Calculated properties

compound  symmetry  system  method  result  expt.
ZnS  P3m1, no. 156  -  hybrid DFT (HSE06)  calculated band gap 3.28 eV  ZnS (zincblende, F-43m): band gap 3.7 eV (300 K)
GaAl2Sb3  P3m1  P3m1 order with 17% unlike pairs  r²SCAN+D4  formation energy -0.21 eV per atom  -
Ca<sub>2</sub>Ag<sub>2</sub>GaSn<sub>3</sub>  Cm, no. 8  pressurized to 0.5 GPa  AM05  volume 23.2 Å³ per atom  -
CuAgZnSiSe<sub>2</sub>Te<sub>2</sub>  C2, no. 5  -  PET-OMat-S (machine-learned potential)  volume 26.1 Å³ per atom  -
Cd<sub>2</sub>Zn<sub>4</sub>S<sub>5</sub>Te  P3, no. 143  biaxially strained by -1.5% in the (0001) plane  PET-OMat-S (machine-learned potential)  volume 23.0 Å³ per atom  -
Ge<sub>3</sub>STe<sub>2</sub>  Cm, no. 8  -  DFT (r2SCAN)  transverse speed of sound in a polycrystal 1.783 km/s; elastic Debye temperature 199.3 K  -
BiSH  P3m1  -  HSE06+D3(BJ)  calculated band gap 0.24 eV  -
InSbSTe<sub>2</sub>  Cm, no. 8  -  vdW-DF-C09  density of states within about 0.2 eV of the Fermi level 0.481 states/eV per atom  -